Simulation summary

According to r²SCAN, Hf5Mn4Cu (space group P4/mmm) has a calculated density of 11.68 g/cm^3, an average nearest-neighbor distance of 2.762 Å, a lattice parameter along the a axis of 3.165 Å, a length of lattice vector c of 16.69 Å and a mean radius of the first coordination shell around the hafnium site of 2.931 Å.
According to HSE, monoclinic Ag2 Mg1 S1 Sn1 Te3 (space group Cc, #9) has a formation energy per atom of -0.5 eV atom⁻¹.
At the DFT-LDA level, trigonal Al1 Pb1 Sb1 (space group P-3m1, #164) shows a density of states N(E) averaged over approximately EF ± 0.2 eV of 0.168 states/eV per atom.
At the r²SCAN level, cubic Ge1 Mg4 O8 Si1 (space group F-43m, #216) (ε_biax = +0.75% in the (001) plane) shows an energy relative to the unstrained structure of 1.008 meV per atom and an average in-plane stress (σxx + σyy)/2 (tensile > 0) of 2.550 GPa.